Calculated properties

According to GGA-PBEsol, monoclinic Al5PSbAs3 [Cm] has a volume of 23.5 Å³ per atom.